{"formula": "NaLiBe2As2(11-20) surface", "sg": "P-3m1", "case": "slab thickness = 7.6 Å", "xc": "TPSS", "CBM depth below vacuum [eV]": 3.03}
{"formula": "barium chromate(100) surface", "sg": "I41/amd", "case": "slab thickness = 11.7 Å", "xc": "r2SCAN", "CBM depth below vacuum [eV]": 4.50}
{"formula": "ZrICl", "sg": "C2/m", "case": "sheet, 1 layer", "xc": "rVV10", "CBM depth below vacuum [eV]": 3.65}
{"formula": "rutile magnesium fluoride(001) surface", "case": "slab thickness = 13.8 Å", "xc": "HSE06", "CBM depth below vacuum [eV]": 1.29}